{"compound": "NiPtIr2Si4", "space_group": "Amm2, orthorhombic", "system": "under biaxial strain of -1.2% in the (010) plane", "method": "DFT-PBE", "N(E) within ~0.2 eV of EF [states/eV per atom]": 0.311}
{"compound": "VCaBaO4", "space_group": "I4mm, tetragonal", "system": "lattice fixed to that of SrCaVO4", "method": "revTPSS", "N(E) within ~0.2 eV of EF [states/eV per atom]": 0.311, "electron spin polarization in an energy window around EF [%]": 84.17, "highest spin moment of any atom [μB]": 0.764}
{"compound": "Co6WNb", "space_group": "P-6m2, hexagonal", "system": "non-spin-polarized", "method": "DFT-r2SCAN", "N(E) within ~0.2 eV of EF [states/eV per atom]": 0.968}
{"compound": "TiN", "system": "uniaxial [111] strain of +1.6%, laterally clamped", "method": "DFT-r2SCAN", "N(E) within ~0.2 eV of EF [states/eV per atom]": 0.406, "average band velocity magnitude at EF [10⁵ m/s]": 7.290}
{"compound": "MoHfLi2O4", "space_group": "P-6m2, hexagonal", "method": "DFT (LDA)", "N(E) within ~0.2 eV of EF [states/eV per atom]": 0.646}
{"compound": "Re3VP4", "space_group": "Pmm2, orthorhombic", "method": "DFT-PBEsol", "N(E) within ~0.2 eV of EF [states/eV per atom]": 0.406}
{"compound": "Mo2ReS6", "system": "sheet", "method": "AM05", "N(E) within ~0.2 eV of EF [states/eV per atom]": 0.479}
{"compound": "ZnRuP2", "space_group": "R3m", "method": "AM05", "N(E) within ~0.2 eV of EF [states/eV per atom]": 0.705, "average band velocity magnitude at EF [10⁵ m/s]": 3.856}
{"compound": "Al2Ru4NbTi", "space_group": "R-3m, rhombohedral", "system": "+1% biaxial strain in (0001), no Poisson relaxation", "method": "DFT (LDA)", "N(E) within ~0.2 eV of EF [states/eV per atom]": 0.562}
{"compound": "InCoNi", "space_group": "P6_3/mmc, hexagonal", "method": "SCAN", "N(E) within ~0.2 eV of EF [states/eV per atom]": 1.044, "electron spin polarization in an energy window around EF [%]": -59.05, "highest spin moment of any atom [μB]": 1.588}
{"compound": "hcp Hf", "space_group": "P6_3/mmc, hexagonal", "method": "DFT-PBE", "N(E) within ~0.2 eV of EF [states/eV per atom]": 0.802, "average band velocity magnitude at EF [10⁵ m/s]": 3.898}
{"compound": "Mo4Cr2NbHf", "space_group": "P4/mmm, tetragonal", "system": "uniaxial [001] strain of +2%, laterally clamped", "method": "optB88-vdW", "remark": "doubtful: the average over energy may be far from the value at the Fermi level itself, and can even change the other way", "N(E) within ~0.2 eV of EF [states/eV per atom]": 0.752}
{"compound": "PbAgF6", "space_group": "P-1, triclinic", "system": "lattice fixed to that of AgSnF6", "method": "DFT-PBE", "N(E) within ~0.2 eV of EF [states/eV per atom]": 0.558}
{"compound": "NiCrSe2", "space_group": "P-3m1, trigonal", "system": "at p = 5 GPa", "method": "DFT-PBEsol", "N(E) within ~0.2 eV of EF [states/eV per atom]": 0.598, "average band velocity magnitude at EF [10⁵ m/s]": 3.384, "electron spin polarization in an energy window around EF [%]": 53.33, "highest spin moment of any atom [μB]": 2.603}
{"compound": "SnMg7", "space_group": "P-6m2, hexagonal", "system": "lattice fixed to that of Mg7Al", "method": "DFT-PBEsol", "N(E) within ~0.2 eV of EF [states/eV per atom]": 0.449}
{"compound": "Mn5S4Se", "space_group": "R3m, rhombohedral", "method": "DFT-PBEsol", "N(E) within ~0.2 eV of EF [states/eV per atom]": 0.623, "electron spin polarization in an energy window around EF [%]": -33.56, "highest spin moment of any atom [μB]": 4.215}
{"compound": "Al2Cd3Si3C2", "space_group": "P-6m2, hexagonal", "system": "at p = 3 GPa", "method": "DFT (LDA)", "N(E) within ~0.2 eV of EF [states/eV per atom]": 0.416}
{"compound": "IrRu", "space_group": "P-6m2, hexagonal", "method": "DFT-PBEsol", "remark": "doubtful", "N(E) within ~0.2 eV of EF [states/eV per atom]": 0.914}
{"compound": "NiAl", "space_group": "R-3m, rhombohedral", "system": "+4.5% biaxial strain in (0001), no Poisson relaxation", "method": "DFT-r2SCAN", "N(E) within ~0.2 eV of EF [states/eV per atom]": 0.381, "average band velocity magnitude at EF [10⁵ m/s]": 6.742, "strain energy per atom [meV per atom]": 47.56, "average in-plane stress (tensile positive) [GPa]": 12.66}
{"compound": "CuSe", "space_group": "P63/mmc", "system": "started as NiAs type", "method": "PBEsol+D3(BJ)", "N(E) within ~0.2 eV of EF [states/eV per atom]": 0.593, "average band velocity magnitude at EF [10⁵ m/s]": 5.735}
{"compound": "VTiHf2N4", "space_group": "P4mm, tetragonal", "system": "at p = 8 GPa", "method": "AM05", "N(E) within ~0.2 eV of EF [states/eV per atom]": 0.482}
{"compound": "α-SnO", "system": "under biaxial strain of -1.6% in the (100) plane", "method": "PBE+D3(BJ)", "N(E) within ~0.2 eV of EF [states/eV per atom]": 0.043, "strain energy per atom [meV per atom]": 1.253, "average in-plane stress (tensile positive) [GPa]": -0.556}
{"compound": "PbLaLiP2", "space_group": "Pmmm, orthorhombic", "system": "under biaxial strain of -2.25% in the (001) plane", "method": "PBE+D3(BJ)", "N(E) within ~0.2 eV of EF [states/eV per atom]": 0.288}
{"compound": "SnGe", "space_group": "P6_3mc, hexagonal", "system": "uniaxially strained by -1.2% along [0001]", "method": "DFT (LDA)", "N(E) within ~0.2 eV of EF [states/eV per atom]": 0.026, "strain energy per atom [meV per atom]": 1.491, "uniaxial normal stress (compression negative) [GPa]": -1.481}